DFT results

amorphous InGaZnO4 of low density (5.24 g/cm³), O atom (bonded to 1 In, 1 Ga and 1 Zn at 1.81 to 2.09 Å), defect-free, quenched sample 7 / HSE06 on r2SCAN geometries (remark: such values missed their lab check; a learned potential made the glass) / ¹⁷O quadrupole coupling C_Q (eQV_zz/h) 5.39 MHz